DFT results

[ωB97M-V/SMD//B3LYP-D4] the third transition state in the aqueous cleavage of the Al-P bond of Al(OH)2(H2O)-PH2 (a cluster model of AlP) by H3PO4, 3 further explicit waters, etchant at 1 mol/L, a path on which the metal first binds the new group; at this point: H transfer: WBI(Al–P_leaving) = 0.58, IAO charge on the central Al atom = 1.31 e, charge of the departing P atom in the intrinsic atomic orbital basis = -0.16 e
[ωB97M-V/SMD//B3LYP-D4] AlP model cluster AlCl2(H2O)-PH2 at the first transition state of its aluminum–phosphorus bond cleavage by H3PO4 in aqueous medium, 3 further explicit waters, etchant at 1 mol/L, a path on which the metal first binds the new group; at this point: H transfer: WBI(Al–P_leaving) = 0.66, IAO charge on the central Al atom = 1.05 e, charge of the departing P atom in the intrinsic atomic orbital basis = -0.16 e